crystal; space group; functional; result
Sr6CdHf(BO3)6; R-3, #148; r2SCAN; "electron density-of-states effective mass 0.64 m₀; CB effective density of states at 300 K 1.3e+19 cm^-3; energy separation to the next conduction band 0.56 eV; hole effective mass 6.4 m₀; hole DOS mass m_dh 9.0 m₀; valence band effective density of states N_v at 300 K 6.8e+20 cm^-3"
Ba2Co3N2; Cmce, #64; r2SCAN shifted to the HSE06 gap; "refractive index extrapolated to infinite wavelength 4.92; ε_∞ 24.2; 589 nm refractive index 2.59; birefringence in the long-wavelength limit 2.550; double refraction for 589 nm light 0.628; direct absorption edge (α = 1 μm⁻¹) 0.19 eV"